AgSbS2 (Fdd2)
functional: HSE06+D3
net spin moment: 0.00 μB per atom